Calculated properties

the gas-phase dissociative ionization e⁻ + BCl3(NH3) → BCl2(NH3) + Cl⁺ + 2 e⁻ by ωB97M-V//ωB97X-D3(BJ) (remark: not checked against measurements) -> thermochemical threshold energy at 0 K 18.07 eV
Cl atom transfer from adsorbed SiCl2I2 to the Si-terminated NiSi2(111) surface, leaving SiClI2* by harmonic transition-state theory on rev-vdW-DF2 (remark: this method missed its lab check on barriers; a lower path, on which other bonds change too, may exist) -> log10 of the forward rate constant in s⁻¹ (200 °C) 5.4, log10 of the forward rate constant in s⁻¹ (300 °C) 6.8, log10 of the forward rate constant in s⁻¹ (400 °C) 7.8, log10 of the backward rate constant in s⁻¹ (300 °C, per site at unit coverages) -3.8, log10 of the reaction probability per collision from the gas (300 °C) -5.7
O⁺ + W + 2e⁻ channel in the electron ionization of gas-phase WO by B2GP-PLYP-D3(BJ)//ωB97X-D3(BJ) (remark: not checked against measurements; includes a large, rough spin-orbit shift; a ground state's spin is unsure) -> thermochemical threshold energy at 0 K 21.28 eV
pyridine adsorbed on fluorinated bixbyite In2O3(111), with 3.4 bridging F per nm², coverage 0.56 per nm², intact by ωB97M-V//r²SCAN+rVV10 (remark: not checked against measurements) -> adsorption energy (negative if bound) -1.53 eV